Computed values

## sodium rhodium fluoride (NaRhF6) in No. 148
PBEsol results
spin polarization near EF: -100 %
largest local magnetic moment (spin contribution): 0.928 μ_B

## pyrite-type MnTe2
LDA results
remark: doubtful: differences from other cells or methods may come from unequal k-meshes, smearings or other settings
spin polarization near EF: -31.38 %

## Mn-Cu-Al compound MnCu4Al5 in No. 123
GAM results
spin polarization near EF: -19.61 %
largest local magnetic moment (spin contribution): 2.565 μ_B

## Tb-Au-Cu compound TbAuCu4 in No. 216, lattice parameters set to UAuCu4 values
PBEsol results
spin polarization near EF: -69.42 %

## Co-Mo compound Co5Mo3 in No. 123
r²SCAN results
remark: not the ground state
spin polarization near EF: -18.76 %
modulus of rigidity (Hill average): 58.87 GPa
aggregate Young's modulus Y (VRH): 162.1 GPa
second-order elastic constant C11: 264.3 GPa
second-order elastic constant C12: 257.6 GPa
second-order elastic constant C13: 178.3 GPa

## calcium lanthanum rhodium oxide (CaLa2RhO6) in No. 148, under biaxial strain of -2.25% in the (0001) plane, other dimensions fixed
r²SCAN results
spin polarization near EF: -99.55 %
largest local magnetic moment (spin contribution): 0.565 μ_B
mean in-plane stress σ∥ (positive = tensile): -8.394 GPa

## cerium iron ruthenium silicide (Ce2FeRuSi2) in No. 115
PBEsol results
spin polarization near EF: 32.41 %
largest local magnetic moment (spin contribution): 0.196 μ_B

## barium molybdenum selenide (BaMoSe3) in No. 194
LAK results
spin polarization near EF: 71.39 %
largest local magnetic moment (spin contribution): 1.539 μ_B

## cobalt nickel chloride (CoNiCl6) in No. 162, uniaxially strained by +2% along [0001]
LDA results
spin polarization near EF: 88.39 %
largest local magnetic moment (spin contribution): 0.727 μ_B

## MoNi7 in Fm-3m
PBEsol results
spin polarization near EF: -25.78 %
largest local magnetic moment (spin contribution): 0.661 μ_B

## Li-Mn-Pd compound Li4MnPd5 in No. 123
MS-B86bl results
remark: not the ground state
spin polarization near EF: -5.66 %
largest local magnetic moment (spin contribution): 4.083 μ_B

## CoAgAl5 in R3m
PBEsol results
spin polarization near EF: -15.49 %

## NdZnAl in P-62m
v2-sregTM results
spin polarization near EF: 70.48 %
largest local magnetic moment (spin contribution): 3.179 μ_B

## barium iron oxide (Ba2FeO5) in No. 107, up-up-down magnetic order
PBEsol results
spin polarization near EF: 20.57 %
largest local magnetic moment (spin contribution): 1.548 μ_B
relative energy ΔE (FM start = 0): -0.176 meV per Fe atom

## KTiTe2 in R3m, on the lattice of KZrTe2
r²SCAN results
spin polarization near EF: 100 %
largest local magnetic moment (spin contribution): 1.036 μ_B

## manganese phosphide (Mn3P) in No. 82, uniaxially strained by +1.6% along [001]
PBEsol results
spin polarization near EF: -3.17 %
uniaxial normal stress (compression negative): 5.061 GPa

## cobalt aluminum gallium silicide (Co6AlGaSi4) in No. 191
HISS results
remark: doubtful
spin polarization near EF: 5.38 %

## manganese gallium selenide (Mn2Ga2Se5) in No. 164
rVV10 results
remark: not the ground state; doubtful
spin polarization near EF: -4.53 %

## Sc5Co4Si in P4/mmm
WC results
remark: doubtful
spin polarization near EF: 39.03 %

## niobium iron telluride (NbFe3Te4) in No. 215
PBEsol results
spin polarization near EF: -83.71 %
largest local magnetic moment (spin contribution): 2.852 μ_B

## NiNO2F6 in Cmmm, on the lattice of PtNO2F6
r2SCAN+D3(BJ) results
spin polarization near EF: -96.78 %
largest local magnetic moment (spin contribution): 0.288 μ_B

## rubidium vanadium bromide (Rb2VBr5) in No. 107
LDA results
spin polarization near EF: 100 %
largest local magnetic moment (spin contribution): 1.688 μ_B

## Pu-Pt compound PuPt2 in No. 227
rMS-RPBEl results
spin polarization near EF: 85.83 %
largest local magnetic moment (spin contribution): 5.179 μ_B

## Nb2MoVS8 in Pmm2
r2SCAN+D3(BJ) results
remark: doubtful
spin polarization near EF: -23.51 %

## Ta-Ni compound TaNi7 in No. 225
r2SCAN-L results
remark: doubtful
spin polarization near EF: -53.16 %
largest local magnetic moment (spin contribution): 0.814 μ_B

## copper nickel vanadium sulfide (CuNi2VS4) in No. 111
PBEsol results
spin polarization near EF: -36.85 %
largest local magnetic moment (spin contribution): 0.490 μ_B

## U-Co compound UCo2 in No. 227
PBEsol results
spin polarization near EF: 24.81 %
largest local magnetic moment (spin contribution): 0.677 μ_B

## Mn-Pd-Ni compound MnPdNi4 in No. 216, ↑↑ spin arrangement
BEEF-vdW results
remark: doubtful
spin polarization near EF: -50.58 %

## LaCo2Ga in P63/mmc, on the lattice of LaPd2Ga
r²SCAN results
spin polarization near EF: -54.63 %
largest local magnetic moment (spin contribution): 1.543 μ_B

## iron telluride (Fe5Te8) in No. 12, lattice parameters set to V5Te8 values
PBEsol results
spin polarization near EF: -37.98 %
largest local magnetic moment (spin contribution): 2.071 μ_B

## NiAgB2Cl8 in No. 164
LDA+U results
spin polarization near EF: -96.95 %
largest local magnetic moment (spin contribution): 0.992 μ_B

## gadolinium telluride (GdTe2) in No. 129, uniaxially strained by +2% along [001]
WC results
spin polarization near EF: -79.61 %
largest local magnetic moment (spin contribution): 6.878 μ_B